Formula & Symmetry & Case & Theory & Remark & Result \\
\hline
clean Co(0001) & - & Mo atom (in MoO2; bonded to 2 O, and to 3 Co of the surface) of the adsorbed product of the step MoO2Cl* → MoO2* + Cl* (earlier: MoO2Cl2 dissociates at its bond to Cl), adsorbed at an areal density of 1.19/nm² & r2SCAN ΔSCF on r2SCAN+rVV10 geometries & its lab check passed, but had no case like this; its calibration, in a metal, may not carry over; the product may have lower forms; less sure for a transition metal in a compound & E_B(Mo 3d5/2) (E_F = 0, calibrated to one experimental line) 228.46 eV \\
a-InGaZnO4 (cooling rate 270 K/ps) & - & Zn atom (neighbours O at 1.88, 1.94 and 2.11 Å; H at 1.67 Å; nearest metal In at 2.98 Å; 1.67 Å from the defect) at interstitial H (charge -1; as H on metal; nearest metals Zn at 1.7 Å, In at 1.8 Å, Ga at 3.0 Å, Zn at 3.0 Å and Ga at 3.5 Å) & HSE06 ΔSCF on r2SCAN geometries & not checked against measurements; a learned potential made the glass; usually not the lowest form at this charge; without the cell's charged background, about 0.2 eV higher per unit of positive charge & Zn 2p core-level binding energy shift relative to the Zn average in the defect-free film -0.11 eV \\
bare β-Si3N4(0001) & - & surface Si atom (bonded to 3 N, and to S of the adsorbate; 0.1 Å below the adsorbate-free surface's top heavy atom) beside reacted H2S (split into SH (on Si) and H (on N)), coverage 0.67 per nm² & PBEsol ΔSCF on r2SCAN+rVV10 geometries & its lab check passed, but had no case like this; the surface is metastable, as it has a lower form; other products may be lower & silicon 2p3/2 ionisation energy referred to the adsorbate-free surface's vacuum level after calibration against a single measured line 107.03 eV; E_B(Si 2p3/2) − E_B(substrate Si 2p3/2) 0.31 eV \\
polar orthorhombic (Pca21) ZrO2 with Gd on 6.25% of the cation sites and F on 3.12% of the anion sites & - & stress-free, one Zr30Gd2O62F2 SQS, monodomain, 1 = long axis, 3 = polarization direction with fluorite as the nonpolar reference & HSE06 & not checked against measurements & piezoelectric coefficient d33 -1.6 pm/V; piezoelectric coefficient d31 -4.5 pm/V; piezoelectric coefficient d32 -2.2 pm/V; piezoelectric coefficient d15 -4.2 pm/V; piezoelectric coefficient d24 8.0 pm/V; film piezoelectric modulus d33,f under substrate clamping, along c -3.45 pm/V \\
SiH3OH(a) → SiH3(a) + OH(a) on the (110) face of CsCl-prototype RuSi terminated by both Ru and Si & - & - & harmonic transition-state theory on rev-vdW-DF2 & this method missed its lab check on barriers; it probably has a faster way to split & log10 of the forward rate coefficient in s⁻¹ at 200 °C 2.9; log10 of the forward rate coefficient in s⁻¹ at 300 °C 4.5; log10 of the forward rate coefficient in s⁻¹ at 400 °C 5.7; log10 of the reverse reaction rate per site in s⁻¹ at unit coverages and 300 °C 10.0; log10 of the probability of reaction per surface impingement from the gas at 300 °C 0.0 \\
cleavage of the Hf–O bond by HCl in water for the Hf(OH)3-OHf(OH)3 cluster model of HfO2 & - & microsolvated by 3 additional H2O, c(preassociated etchant) = 1 mol/L, entering ligand first adds to the metal center & r2SCAN-D4/SMD//B3LYP-D4 & this method missed its lab check; the change with temperature is unreliable; the metal has fewer neighbors than in many solids, so may react far more easily than its film; the metal may hold too few waters; ωB97M-V's barriers on metals are below measured ones; forms with a further bridge, which can be much lower, were left out & per-bond log10 TST rate (rate in s⁻¹) for 1 M preassociated etchant at T = 80 °C 5.4 \\
the gas-phase dissociative ionization e⁻ + BCl(OMe) → BCl + OCH3⁺ (rearranged) + 2 e⁻ & - & - & B2GP-PLYP-D3(BJ)//ωB97X-D3(BJ) & not checked against measurements & thermochemical threshold at 0 K 11.42 eV \\
monoclinic HfO2 & - & Rh_Hf defect, μ_tot(q = 0) = 1 μB, μ_tot(q = -1) = 0 μB & DD-r2SCAN & - & generalized coordinate change ΔQ, charge states 0/-1 1.50 amu^½ Å; max. atomic displacement, 0/-1 0.11 angstrom \\
amorphous SiO2 slab carrying 4.1 F atoms per nm² of surface & - & etch step (*O)SiF3 + ClF3(g) → *OClF2 + SiF4(g) (ClF3 breaking the last Si-O back bond; once the site has reacted with 1 HF), Si site with initial Si-F bond lengths of 1.56, 1.57 and 1.57 Å and Si-O of 1.61 Å, cleavage of the 1.61 Å bond, 1.45 nm² surface cell & transition-state theory on r2SCAN+rVV10 & this method missed its lab check on barriers; a lower path may exist; one patch of a glass that a learned potential made; one site of one small amorphous model; the surface is metastable, as it has a lower form & decadic logarithm of the barrier-crossing frequency per vacant site in s⁻¹ from the gas at 1 Torr and 25 °C -3.1; decadic logarithm of the barrier-crossing frequency per vacant site in s⁻¹ from the gas at 1 Torr and 250 °C -1.8; decadic logarithm of the barrier-crossing frequency per vacant site in s⁻¹ from the gas at 1 Torr and 600 °C -0.9; log10 k (k in s⁻¹, reaction from the adsorbed state, 25 °C) 3.8; log10 k (k in s⁻¹, reaction from the adsorbed state, 250 °C) 6.8; log10 k (k in s⁻¹, reaction from the adsorbed state, 600 °C) 8.4 \\
gaseous CHF2Cl⁺ & - & doublet, cation of: chlorodifluoromethane & ωB97X-D3(BJ) & - & Hirshfeld spin population on each F atom 0.00; Hirshfeld N_α − N_β for the Cl atom 1.00 \\
N2OSi2 & Cmc2_1, No. 36 & H_i-B_Si associate, charge -1, spin 1/2, about C1 symmetry, nucleus: N with 3 Si at 1.71 to 1.74 Å, 2.59 Å from the atom with the most spin & HSE06 & this charge is never the stable one & p-orbital spin population in the atom's PAW sphere 0.018 electrons \\
the reaction CH3Cl* → CH3* + Cl* on Ni/Si-terminated NiSi(111) & - & - & r2SCAN+rVV10//rev-vdW-DF2 & not checked against measurements & energy of reaction with all species adsorbed separately -2.77 eV \\
WCl5 adsorbed on bare Rh(111) & - & coverage 1.01 per nm², reacted: split into WCl4 (on Rh) and Cl (on Rh), 1 W-Cl bond opened & rev-vdW-DF2 & the same calculation in r2SCAN+rVV10 missed its lab check; the clean slab may have lower forms; other products may be lower & energy of reactive adsorption from the gas phase, negative for exothermic adsorption -4.45 eV \\
O_i in a-In-Ga-Zn-O (In:Ga:Zn = 2:1:2) & - & at a site where it rests at charge 0 as a peroxide ion, with O bonded to Ga at 1.98 Å, In at 2.24 Å, and O bonded to Zn at 1.95 Å, Zn at 1.99 Å, Fermi level at the conduction band minimum, against ½O2 & DD-PBE0 & a learned potential made the glass; not checked against measurements, and a related check on crystals missed; a single hole may be bound too weakly; one site in one model; a lower form of another sort isn't counted & E^f (q = -1) 0.26 eV \\
wurtzite Ga0.75Sc0.25N doped with 2.08% Lu on the cation sites & - & stress-free, Ga35Sc12LuN48 SQS supercell, one configuration & LDA & not checked against measurements & ε_⊥^S (static, E ⊥ c) 10.73; c-axis static dielectric constant, strain-clamped 13.01 \\
amorphous Al2O3 film surface with an areal OH density of 7.2/nm² & - & full inhibitor layer of ethanol (bound by EtOH + OH* → C2H5O* + H2O), lateral cell area 1.11 nm², 5.4 molecules per square nanometre & r2SCAN+rVV10 & one patch of a glass that a learned potential made; the slab has a lower form & mean O-Al bond length to the surface 1.82 angstrom; mean Bader charge of the largest adsorbed fragment of a molecule -0.87 e; Δμ_z of the cell relative to the uninhibited surface, with z along the outward normal and positive meaning positive end outward 0.18 e Å \\
the aqueous equilibrium [ZrF6]²⁻ + F⁻ ⇌ [ZrF7]³⁻ & - & - & PBE0-D3(BJ)/SMD//B3LYP-D4 with 12 explicit outer waters & the same calculation in ωB97M-V/SMD missed its lab check; the method's mean absolute error on like measurements is 2.2 log units & log10 of the stability constant at 25 °C -6.7 \\
gas-phase dissociative ionization e⁻ + MePO3H2 → CH3P(O)OH + OH⁺ + 2 e⁻ & - & parent molecule: methylphosphonic acid & r2SCAN-D4//ωB97X-D3(BJ) & not checked against measurements & thermochemical threshold at 0 K 17.85 eV \\
InP & - & P_i defect, charge -1, atom: P with 1 P at 2.18 Å and 2 In at 2.46 to 2.50 Å, part of the defect & r2SCAN ΔSCF & such values missed their lab check, which had only other elements; one k-point can split like atoms by about 0.3 eV & ΔE_B(P 2p) relative to the perfect crystal -1.06 eV; P 2p initial-state CLS vs. defect-free bulk -1.11 eV; ΔE_B(P 2p) due to final-state effects (vs. the pristine host) 0.05 eV \\
a shorted capacitor of tetragonal (P4mm) PbTiO3 (001) between SrO-ended SrRuO3(001) electrodes & - & 17 cation planes thick, ending in TiO2, at -2% biaxial strain, cubic perovskite SrRuO3 strained to fit the film, abrupt single-domain model & PBEsol with a finer k-mesh on r2SCAN+rVV10 geometries & the same calculation in r2SCAN+rVV10 missed its lab check; sensitive to spin; carriers spilled into the film in r2SCAN+rVV10, so barriers and fields reflect a pinned band edge, not the interface; includes any change in the interface's bonding & change in electron barrier height on polarisation reversal (pointing away from the electrode minus towards it) 1.80 eV \\
Si(111) terminated with one H per outermost Si atom & - & etch step (*Si)GeH2F + HF(g) → *SiH + GeH2F2(g) (HF breaking the last Ge-Si back bond), periodic surface cell, 1.15 nm² in area & HSE06-D3(BJ)//r2SCAN+rVV10 & not checked against measurements & adsorption energy before reaction (negative if bound) -0.38 eV; overall reaction energy, separated reactants to separated products 0.03 eV; reaction energy before product desorption, relative to the separated reactants -0.12 eV; desorption energy (E_des) of the gas-phase product 0.15 eV \\
silicon nitride wet-etch step in which water, aided by HF, cleaves the Si-N bond of the model cluster Si(NHSiH3)2F-NHSiH3 in aqueous solution & - & 1 M etchant, 3 more waters treated explicitly, associative channel, distinct from the lowest-lying path found & r2SCAN-D4/SMD//B3LYP-D4 & this method missed its lab check; ωB97M-V's Si-N barriers are far below those from measured etch rates & Gibbs free energy of activation ΔG‡ at 25 °C for the greatest climb from the reactants or any previously reached minimum 54.9 kJ/mol \\
amorphous In-Ga-Zn oxide (In:Ga:Zn = 2:1:1) & - & O atom (bonded to 4 In at 2.08 to 2.26 Å), defect-free, quenched sample 3 & r2SCAN & such values missed their lab check; a learned potential made the glass; the sign means little, as η is near 1 & ¹⁷O NMR quadrupolar coupling parameter C_Q 2.28 MHz; η_Q 0.98 \\
amorphous 1:3:2 indium-gallium-zinc oxide & - & O vacancy holding one H (charge 0; as H on metal; the missing O was bonded to 2 Ga and 1 Zn; nearest metals Ga at 1.8 Å, Ga at 1.9 Å, Zn at 2.6 Å, Ga at 3.5 Å and Zn at 3.6 Å) & HSE06 & not checked against measurements; a learned potential made the glass & E(q) − [E(q+1) + E(q−1)]/2 (positive means charge state q is never stable) 0.91 eV \\
amorphous In-Ga-Zn oxide (In:Ga:Zn = 1:2:1) & - & O vacancy (charge +1; the missing O was bonded to 3 In and 1 Ga; nearest metals In at 2.4 Å, In at 2.4 Å, In at 2.6 Å, Ga at 2.9 Å and Zn at 3.1 Å) & r2SCAN & not checked against measurements; a learned potential made the glass; it may ionize in a larger cell; this form is never the stable one in HSE06 & overall ESR hyperfine broadening from In, Ga and H nuclei (standard deviation σ) 541.8 mT; rms EPR linewidth ΔB_rms (whole pattern, In, Ga and H hyperfine structure, top-contributing nucleus left out) 66.2 mT; normalized participation ratio of the spin density (~170-atom cell) 0.047 \\
isolated Na atom on substrate-free 1T-ZrS2 single layer with a cross-layer S vacancy pair on nearest-neighbour top and bottom sites & - & - & rev-vdW-DF2 on r2SCAN+rVV10 geometries & the same calculation in r2SCAN+rVV10 missed its lab check; the empty opening is metastable & E_TS − E_free atom for penetration through the sheet -0.34 eV; transition-state energy for passing through the sheet, relative to an adatom on the pristine sheet 2.10 eV \\
two-atom system of uncharged Cd and Sn in free space & - & lowest-energy state found, ratio of the interatomic potential to the unscreened nuclear repulsion & scalar-relativistic r2SCAN & not checked against measurements & screening function at an interatomic distance of 0.8 Å 0.0155; screening function at an interatomic distance of 0.9 Å 0.0110; screening function at an interatomic distance of 1 Å 0.00798; screening function at an interatomic distance of 1.1 Å 0.00576; screening function at an interatomic distance of 1.2 Å 0.00406; screening function at an interatomic distance of 1.3 Å 0.00283 \\
α-GeTe & - & Ba_Ge defect & DD-RSH-CAM & - & d_min(Ba–Te), q = 0 3.24 angstrom; Δr(Ba) from the lattice site, q = 0 0.25 angstrom \\
Si(001)-(2×1) with its surface layer replaced by Ge, otherwise H-covered & - & reaction PHC(CH3)3* → PH2* + CH2C(CH3)2(g) (β-hydride elimination; the group's β H atom goes to the P atom that bore the alkyl) at the two atoms of one dimer (Ge-PHC(CH3)3 and Ge-H), slab model with a 2.36 nm² lateral cell & HSE06-D3(BJ)//r2SCAN+rVV10 & not checked against measurements; a lower path may exist & E_a 2.80 eV; reverse barrier from the adsorbed products 1.81 eV \\
NiSi2 & Fm-3m, No. 225 & freestanding 0.45 nm thick membrane with (100) surface orientation, made, thickness 3 atomic layers, two Si-terminated surfaces, T = 300 K, I ∥ [011] & PBEsol on rescaled r2SCAN geometries & not checked against measurements & ballistic-limit G/W 8.85 G₀/nm; ballistic conductance per unit area 1.53 ×10¹⁵ S/m²; ballistic conductance per unit area normalised by its bulk value 2.61; σ/σ_bulk in the constant relaxation time approximation with τ = τ_bulk 3.54 \\
3L MoSe2 (AbA CaC AbA) & - & stacking listed bottom to top, anions in uppercase & rev-vdW-DF2 & not checked against measurements & a (fixed at the monolayer value) 3.294 angstrom; E_b per interface 22.57 meV/Å^2; electrostatic potential jump from the vacuum below to the vacuum above 0.0 mV; P_2D (out of plane, positive upward) 0.000 pC/m \\
aqueous protolytic equilibrium [Al(HSO4)(H2O)5]²⁺ ⇄ [Al(SO4)(H2O)5]⁺ + H⁺ & - & ligand, in any protonation state: sulfate & r2SCAN-D4/SMD//B3LYP-D4 with no outer waters and a literature proton hydration energy & the same calculation in ωB97M-V/SMD missed its lab check; the method's mean absolute error on like measurements is 4.0 log units & −log K_a at 25 °C -8.9 \\